First-principles data

anti-CdI2-type Ti2O, at 600 K | r2SCAN | median free path of the heat carriers: 19 nm | κ-weighted median phonon speed: 4.0 km s⁻¹ | thermal-conductivity-weighted median phonon lifetime: 4.5 ps
UP2S6 [P42/m, no. 84], at 300 K | r2SCAN+rVV10 | median free path of the heat carriers: 71 nm | κ-weighted median phonon speed: 2.0 km s⁻¹ | thermal-conductivity-weighted median phonon lifetime: 28 ps
L10 VPt, at 600 K | r2SCAN | median free path of the heat carriers: 14 nm | κ-weighted median phonon speed: 2.6 km s⁻¹ | thermal-conductivity-weighted median phonon lifetime: 5.3 ps
Ti3Pt4Sb4 [I-42m], at 600 K | r2SCAN | median free path of the heat carriers: 66 nm | κ-weighted median phonon speed: 2.2 km s⁻¹ | thermal-conductivity-weighted median phonon lifetime: 26 ps
HgGa4As4Se [R3m, no. 160], at 600 K | r2SCAN+rVV10 | median free path of the heat carriers: 7.7 nm | κ-weighted median phonon speed: 1.8 km s⁻¹ | thermal-conductivity-weighted median phonon lifetime: 4.1 ps
RuBi4I2 [I4/m, no. 87], at 600 K | r2SCAN+rVV10 | median free path of the heat carriers: 7.6 nm | κ-weighted median phonon speed: 1.6 km s⁻¹ | thermal-conductivity-weighted median phonon lifetime: 6.0 ps
LaZnAsO [R-3m, no. 166], at 600 K | r2SCAN | median free path of the heat carriers: 32 nm | κ-weighted median phonon speed: 2.5 km s⁻¹ | thermal-conductivity-weighted median phonon lifetime: 11 ps
CoNi3Si8 [Pm-3m, no. 221], at 300 K | r2SCAN | median free path of the heat carriers: 36 nm | κ-weighted median phonon speed: 4.1 km s⁻¹ | thermal-conductivity-weighted median phonon lifetime: 8.9 ps
Sr3CoInO6 [R-3c, no. 167], at 600 K | r2SCAN+U | median free path of the heat carriers: 18 nm | κ-weighted median phonon speed: 3.2 km s⁻¹ | thermal-conductivity-weighted median phonon lifetime: 5.0 ps
GaRuO4 [P21/c, no. 14], at 300 K | r2SCAN | median free path of the heat carriers: 55 nm | κ-weighted median phonon speed: 3.9 km s⁻¹ | thermal-conductivity-weighted median phonon lifetime: 12 ps
ThNBr [P4/nmm, no. 129], at 300 K | r2SCAN+rVV10 | median free path of the heat carriers: 23 nm | κ-weighted median phonon speed: 2.4 km s⁻¹ | thermal-conductivity-weighted median phonon lifetime: 11 ps
gamma-Nb4N3 [I4/mmm, no. 139], at 600 K | r2SCAN | median free path of the heat carriers: 13 nm | κ-weighted median phonon speed: 2.6 km s⁻¹ | thermal-conductivity-weighted median phonon lifetime: 5.9 ps
AlTaO4 [Pnc2], at 600 K | r2SCAN | median free path of the heat carriers: 15 nm | κ-weighted median phonon speed: 3.2 km s⁻¹ | thermal-conductivity-weighted median phonon lifetime: 3.9 ps
LaInO3 [P63cm, no. 185], at 300 K | r2SCAN | median free path of the heat carriers: 150 nm | κ-weighted median phonon speed: 2.8 km s⁻¹ | thermal-conductivity-weighted median phonon lifetime: 48 ps
MgGa2Te4 [R-3m, no. 166], at 600 K | r2SCAN+rVV10 | median free path of the heat carriers: 14 nm | κ-weighted median phonon speed: 1.7 km s⁻¹ | thermal-conductivity-weighted median phonon lifetime: 7.2 ps
CdSc2Se4 [Fd-3m, no. 227], at 300 K | r2SCAN+rVV10 | median free path of the heat carriers: 97 nm | κ-weighted median phonon speed: 2.1 km s⁻¹ | thermal-conductivity-weighted median phonon lifetime: 34 ps
CoSnS [P21/c, no. 14], at 600 K | r2SCAN | median free path of the heat carriers: 68 nm | κ-weighted median phonon speed: 3.2 km s⁻¹ | thermal-conductivity-weighted median phonon lifetime: 19 ps
FrLiPo [P4/nmm, no. 129], at 300 K | r2SCAN+rVV10 | median free path of the heat carriers: 14 nm | κ-weighted median phonon speed: 1.1 km s⁻¹ | thermal-conductivity-weighted median phonon lifetime: 12 ps
Cu2FeSiS4 [I-42m, no. 121], at 300 K | r2SCAN | median free path of the heat carriers: 170 nm | κ-weighted median phonon speed: 2.8 km s⁻¹ | thermal-conductivity-weighted median phonon lifetime: 43 ps
Cs2La2CeS6 [C2/m, no. 12], at 300 K | r2SCAN+rVV10 | median free path of the heat carriers: 12 nm | κ-weighted median phonon speed: 2.0 km s⁻¹ | thermal-conductivity-weighted median phonon lifetime: 7.4 ps
HfZrO4 [I41md, no. 109], at 300 K | r2SCAN | median free path of the heat carriers: 44 nm | κ-weighted median phonon speed: 3.4 km s⁻¹ | thermal-conductivity-weighted median phonon lifetime: 11 ps
HgVO3 [P-1], at 300 K | r2SCAN+rVV10 | median free path of the heat carriers: 3.8 nm | κ-weighted median phonon speed: 1.9 km s⁻¹ | thermal-conductivity-weighted median phonon lifetime: 1.7 ps
CuAl2CrTi2S8 [Cm, no. 8], at 600 K | r2SCAN | median free path of the heat carriers: 62 nm | κ-weighted median phonon speed: 3.5 km s⁻¹ | thermal-conductivity-weighted median phonon lifetime: 15 ps
TaRu7 [P-6m2], at 600 K | r2SCAN | median free path of the heat carriers: 11 nm | κ-weighted median phonon speed: 2.4 km s⁻¹ | thermal-conductivity-weighted median phonon lifetime: 5.4 ps